Simulation summary

Mo7Mn (space group Im-3m) by phonons alone in PBEsol, with the spins held in order, at 300 K => intrinsic (phonon-limited) resistivity ρ at 300 K 9.74 μΩ cm, phonon-limited electron MFP at 300 K 9.6 nm
LaHgI5 (space group C2/m) by HSE06+D3 => E_form -1.13 eV per atom